* Ti2GeSi3 in P2/c, (001) surface, 8.6 Å film: RPBE DOS near E<sub>F</sub> (about ±0.2 eV) 0.675 states/eV per atom
* CoZn (10-10) in P6/mmm, 7.1 Å film: PBE DOS near E<sub>F</sub> (about ±0.2 eV) 0.933 states/eV per atom, degree of spin polarisation around E<sub>F</sub> -66.97 %, max. atomic spin moment m<sub>s</sub> 1.559 Bohr magnetons
* Cu3Au-type VPt<sub>3</sub> (111), 9.0 Å film: LDA (VWN) DOS near E<sub>F</sub> (about ±0.2 eV) 1.243 states/eV per atom, degree of spin polarisation around E<sub>F</sub> 57.36 %, max. atomic spin moment m<sub>s</sub> 1.036 Bohr magnetons
* pyrite-type AuSb<sub>2</sub> (001), 6.7 Å film: PBE DOS near E<sub>F</sub> (about ±0.2 eV) 0.630 states/eV per atom